First-principles data

1. In2MgSc3 [P4/mmm, tetragonal]: PET-OMat-S (machine-learned potential) bulk modulus 60 GPa
2. C3MoTa2V [R3m, rhombohedral]: HSE06 computed band gap 0.00 eV
3. CGaHfTa [P-3m1, trigonal], +1% isotropic strain within the (11-20) plane: r²SCAN lowest optical phonon at the zone centre (negative if imaginary) 56.40 cm⁻¹
4. Si3Ge3N8 [R-3m]: PET-MAD-S 1.6 (machine-learned potential) volume 9.0 Å³/atom
5. Cu4PtTi [F-43m, cubic], +3% [110]/[001] shear strain: PBEsol density of states within about 0.2 eV of the Fermi level 0.403 states/eV per atom, energy relative to the unstrained cell 2.488 meV/atom, shear stress 2.226 GPa
6. GaRh6Sn4Zn [P6/mmm, hexagonal]: rMS-RPBEl (remark: doubtful: it includes the strain energy of another functional's geometry) energy of formation -0.39 eV/atom
7. MgGaAlSeS2Te [P1]: SOGGA computed smallest direct gap 1.996 eV
8. AgBiS4Sn [Imma, orthorhombic]: PBEsol lowest optical phonon at the zone centre (negative if imaginary) 35.34 cm⁻¹
9. ordered In0.5Al0.25Ga0.25Te0.75Se0.25 [Cm, monoclinic]: PBEsol bulk modulus 24 GPa
10. Ru2CuAl3 [Amm2]: PBEsol density of states within about 0.2 eV of the Fermi level 0.450 states/eV per atom, shear modulus (Hill average) 86.88 GPa, Young's modulus (Hill average) 224.0 GPa, Drude plasma energy (mean over directions) 4.371 eV, resistivity times mean free path, ρλ (mean over directions) 13.20 10⁻¹⁶ Ω m², Poisson's ratio (Hill average) 0.289
11. PbS6SeZn6 [R3m, rhombohedral], keeping the Zn6HgS6Se lattice: PET-OMat-S (machine-learned potential) (remark: without LO-TO splitting) top optical phonon 351 cm-1
12. AgAsN2 [I-42d, tetragonal]: HSE06 (remark: doubtful) hole mass (harmonic mean over directions) 1.283 m_e
13. ordered AlAs0.75Sb0.25 [Pmm2, orthorhombic], at p = 3 GPa: DSH computed smallest direct gap 1.520 eV
14. CGeSi2 [Fmm2, orthorhombic]: GFN1-xTB (tight binding) lowest optical phonon at the zone centre (negative if imaginary) 132.5 cm⁻¹
15. Li3Se2Te2V [Cmm2, orthorhombic]: MACE-MPA-0 (machine-learned potential) volume 33.3 Å³/atom
16. Cu3Ni3Sn2 [Fmmm, orthorhombic]: vdW-DF-cx density of states within about 0.4 eV of the Fermi level 0.520 states/eV per atom
17. AgAu4Sn3 [Pmm2, orthorhombic], -2% [001] uniaxial strain: PET-OMat-S (machine-learned potential) volume 23.0 Å³/atom
18. Al2FePt [P4/mmm, tetragonal]: LDA energy of formation -0.79 eV/atom
19. AgAuAlGaSe4 [I-4]: r²SCAN volume 24.5 Å³/atom
20. Ti4W [C2/m, monoclinic]: HSE03 volume 16.8 Å³/atom
21. Cd2MgS3 [I-4m2, tetragonal], +1.5% [001] uniaxial strain, lateral dimensions fixed: r²SCAN mean distance to the nearest neighbour 2.511 Å, shortest distance from S to its first shell of neighbours 2.466 Å, longest distance from S to its first shell of neighbours 2.559 Å
22. ZnO [P3m1], -2.4% biaxial strain in the (0001) plane: HSE06 lattice constant a 3.160 Å, lattice constant c 13.41 Å, density 5.825 g/cm³, mean distance to the nearest neighbour 1.960 Å, shortest distance from Zn to its first shell of neighbours 1.959 Å, longest distance from Zn to its first shell of neighbours 1.968 Å; vs expt.: unstrained ZnO (zincite, P63mc): density = 5.66 g/cm³ (293 K)
23. BaSnN2 [I-42d]: PBEsol bulk modulus 86 GPa
24. Cu2ZnPbTe4 [I-42m]: LDA volume 28.1 Å³/atom